Simulation summary

Crystal; Space group; System; Method; Remark; Result
amorphous InGaZnO4 of low density (4.75 g/cm³); -; "O atom (bonded to 1 In and 2 Ga; 3.80 Å from the defect) at interstitial H (charge +1; as a hydroxyl; nearest metals Zn at 2.4 Å, Zn at 2.4 Å, Ga at 2.7 Å, In at 2.9 Å and Zn at 3.4 Å)"; HSE06 on r2SCAN geometries; "such values missed their lab check; a learned potential made the glass"; ¹⁷O quadrupolar coupling constant C_Q 4.69 MHz
Mo3Si; Pm-3n; H migration by the interstitial mechanism; r²SCAN; not checked against measurements; "E_m (3D diffusion, without ZPE) 0.36 eV; E_m (3D diffusion, with ZPE) 0.28 eV"
gas-phase dissociative electron attachment e⁻ + SnH2(NHMe2) → SnH2⁻ + HNMe2; -; -; B2GP-PLYP-D3(BJ)//ωB97X-D3(BJ); not checked against measurements; thermodynamic threshold energy at 0 K -0.03 eV
In2O3:H (Ia-3, [H] = 9.5×10²⁰ cm⁻³, 2.08% of O sites); -; neutral dopants arranged periodically, fixed undoped r2SCAN cell, without spin-orbit interaction; HSE06 on r2SCAN geometries; not checked against measurements; cell volume times rms matrix element of the dopant potential between conduction states separated by 0.62 Å⁻¹ and lying 1.21 eV from the band edge 180 eV Å³
(CH3)3CNH2 adsorbed on the Co(0001) surface; -; -; rev-vdW-DF2; this method missed its lab check on binding energies; "adsorption free energy in the harmonic approximation at 200 °C and 10 Pa 0.17 eV; adsorption free energy in the harmonic approximation at 300 °C and 10 Pa 0.43 eV; adsorption free energy in the harmonic approximation at 400 °C and 10 Pa 0.69 eV"
4H-SiC; No. 186; W_i, total spin moment of 1 μB in the +3 charge state and 0 μB in the +2 charge state; HSE06 + one-dimensional multiphonon theory; "the repulsion is overstated; depends on where the coupling is taken; such values missed their lab check badly, and real capture can be far faster"; "direct NMP hole capture cross section, 300 K, charge state +2 1.7e-20 cm²; direct NMP hole capture cross section, 150 K, charge state +2 5.5e-22 cm²; direct NMP hole capture cross section, 450 K, charge state +2 9e-20 cm²; hole capture coefficient C_p at 300 K by direct multiphonon capture, initial charge state +2 1.6e-13 cm³/s; thermal activation energy of σ_p near 300 K, hole capture by the defect in charge state +2 0.11 eV"
NiAl; No. 221; S bound to the Ni vacancy, S coordinated by 8 Al and 6 Ni; r²SCAN; not checked against measurements; "interstitial S–vacancy binding energy without zero-point correction (positive = attractive) 2.69 eV; E_b of interstitial S to the vacancy (with ZPE, E_b > 0 for attraction) 2.74 eV"
SiO2:N on Si(001); -; Si dangling bond (backed by three Si, a model of the Pb1 centre) near the interface, depth in Si = 0.6 Å, relative to interface 2; r²SCAN; "one site in one model; shallow levels aren't counted"; "ground-state charge state in the p-type limit (E_F at the Si VBM) 0.00 e; defect charge state with the Fermi level at the Si conduction band edge -1 e"
TaN; P-6m2; -; r²SCAN; not checked against measurements; area-normalised bulk conductance in the ballistic limit ([1-100] direction, 300 K) 0.0358 ×10¹⁵ S/m²
HexSH adsorbed on bare RuO2(110); -; molecular adsorption, coverage 0.85 nm⁻²; vdW-DF2; at best metastable, as a reacted form is lower in r2SCAN+rVV10; shortest S-Ru bond length between adsorbate and surface 2.54 angstrom
the reaction TaCp(CO)2* → Ta(CO)2* + (Cp)* on Al-terminated Al3Ta(110); -; -; RPBE//rev-vdW-DF2; this method puts whole depositions too far uphill; ΔE_rxn (species adsorbed separately) 0.92 eV
bare Ru(0001) surface; -; "C atom (in C4H10NSi; bonded to 2 H and C, and to 2 Ru of the surface) of reacted SiH3(NEt2) (split into C4H10NSi (on Ru) and 3 × H (on Ru)), adsorbate coverage of 0.99 per nm²"; RPBE ΔSCF on r2SCAN+rVV10 geometries; "not checked against measurements; other products may be lower"; core-level C 1s binding-energy shift (relative to C bonded to 3 H and C in gaseous SiH3(NEt2), after adding the adsorbate-free surface's work function) -1.53 eV
wurtzite GaN; -; Ga_N, charge +3, spin 1/2, about Cs symmetry, nucleus: Ga with 2 N at 2.13 Å and 3 Ga at 2.38 to 2.39 Å, part of the defect and with the most spin; r2SCAN on HSE06 geometries; this charge is never the stable one; local spin population from Voronoi analysis 0.315 electrons
gas-phase ion-pair formation e⁻ + GaH3(thf) → GaH2(thf)⁺ + H⁻ + e⁻; -; thf: tetrahydrofuran; PBE0-D3(BJ)//ωB97X-D3(BJ); not checked against measurements; thermodynamic threshold energy at 0 K 8.06 eV
wurtzite Al0.75Sc0.25N with Zn on 8.33% of the cation sites and Zr on 8.33% of the cation sites; -; stress-free, one quasi-random Al28Sc12Zr4Zn4N48 cell; LDA; -; "static k value perpendicular to the c-axis at fixed strain 10.44; static dielectric tensor component ε_33 at fixed strain 15.40"
the gas-phase ion-pair formation e⁻ + BF3(thf) → BF3⁻ + THF⁺ + e⁻; -; thf: tetrahydrofuran; ωB97M-V//ωB97X-D3(BJ); not checked against measurements; thermodynamic threshold energy at 0 K 10.54 eV
amorphous Ta2O5 film surface with an areal OH density of 4.7/nm²; -; reaction Hf(NEtMe)4 → Hf(NEtMe)3* + NEtMe* (Hf(NEtMe)4 = tetrakis(ethylmethylamido)hafnium), 1.27 nm² slab cell, gas phase at 10 Pa; transition-state theory on optB88-vdW//r2SCAN+rVV10; "r2SCAN+rVV10 missed its lab check on sticking probabilities; crowded by its periodic images; one patch of a glass that a learned potential made; other bonds change too; the product can fall back, so it assumes a further step that takes 1 s; the slab has a lower form; with estimated vibrations"; "log10 of the net turnover frequency in s⁻¹ at 150 °C, neglecting competing reactions -3.2; log10 of the net turnover frequency in s⁻¹ at 250 °C, neglecting competing reactions -2.6; log10 of the net turnover frequency in s⁻¹ at 350 °C, neglecting competing reactions -3.7; log10 of the net turnover frequency in s⁻¹ at 450 °C, neglecting competing reactions -5.7"
Cu in fcc Al at the Σ = 11 symmetric tilt boundary, GB plane (113), rotation axis [1-10]; -; 1 solute atom per 0.93 nm²; RPBE; the same calculation in r2SCAN missed its lab check; lowest segregation energy, referenced to a substitutional site in bulk Al (negative values favour segregation) -0.05 eV
bare C54 TiSi2(001) surface; -; "reaction [C4H9S]* + HfCl4 → Cl* + [C4H9S]HfCl3 at a full inhibitor layer of butanethiol (bound by BuSH → C4H9S* + H*; 5.1 per nm²), 1.57 nm² slab cell, gas phase at 10 Pa"; transition-state theory on rev-vdW-DF2//r2SCAN+rVV10; "not checked against measurements; a higher saddle may lie on the way; from a constrained structure, not a true saddle; other bonds change too; the slab has a lower form; with estimated vibrations"; "log10 of the net turnover frequency in s⁻¹ at 150 °C, neglecting competing reactions -29.1; log10 of the net turnover frequency in s⁻¹ at 250 °C, neglecting competing reactions -23.7; log10 of the net turnover frequency in s⁻¹ at 350 °C, neglecting competing reactions -20.0"
the reaction Co(CH3CH(CH3)NCHCNCH(CH3)CH3)(iPr-dad)* → Co(iPr-dad)* + CH3CH(CH3)NCHCNCH(CH3)CH3* on Co/Si-terminated CoSi(100); -; iPr-dad: 1,4-diisopropyl-1,4-diazabutadiene; rev-vdW-DF2; "this method missed its lab check; the saddle has no imaginary mode on a rigid slab; close to its periodic image, so may depend on the cell's size; the barrier may be too low, as DFT didn't follow the whole path"; reaction barrier measured from the adsorbed reactant 0.79 eV
W(CH3)6 adsorbed on the W(110) surface; -; -; RPBE//rev-vdW-DF2; the same calculation in rev-vdW-DF2 missed its lab check; "ΔE_ads (negative for stable adsorption) 0.32 eV; formation energy with W(s), CH4(g) and H2(g) as reference states 8.13 eV"
Si(100)-(2×1):H with one H on each dimer atom; -; "etch step (*Ge)2(*SiH)SiF + HF(g) + H2O(g) → (*Ge)(*SiH)SiF2 + *GeH + H2O(g) (HF breaking the Si-Ge back bond, with H2O as the proton's relay; Ge in place of two of the site's Si neighbours), 1.18 nm² supercell"; rev-vdW-DF2//r2SCAN+rVV10; not checked against measurements; "combined adsorption energy of the two reactant molecules before reaction (negative = exothermic) -0.78 eV; reaction energy from the separated reactants to the separated products -0.63 eV; reaction energy before product desorption, relative to the separated reactants -0.92 eV; E_des of the gaseous product 0.29 eV"
S at the Mo(110)/β-Si3N4(0001) coincidence interface; -; most stable solute position, Γ = 1/1.05 atoms/nm², 15:2 interface supercell, twisted by 19.5°, Si3N4 lattice strained 3.6% and 1.5%; r²SCAN; an idealized interface, with no sites tried inside the Si3N4; "nearest Mo neighbour distance from the S solute 2.43 angstrom; nearest N neighbour distance from the S solute 3.20 angstrom; Bader charge of solute S -0.99 e; Voronoi volume of the S solute 17.2 Å^3"
loss of one H atom from adsorbed CH3CH2CH3 to the N/Ti-terminated TiN(100) surface, leaving CH3CH2CH2* and H*; -; -; harmonic transition-state theory on RPBE//rev-vdW-DF2; -; "log10 of the reverse reaction rate per site in s⁻¹ at unit coverages and 300 °C 7.7; log10 of the reaction probability per incident gas molecule at 300 °C -20.3"